## Al3PAs2 in Cm, Mg substituting for Al (site 2 of 6), 1 in 18
PBE results
substitution energy: 0.91 eV

## Sc2InN3 in C2/m, neutral indium monovacancy (V_In), 36-atom supercell, referenced to the pure elements
PBEsol results
formation energy: 4.73 eV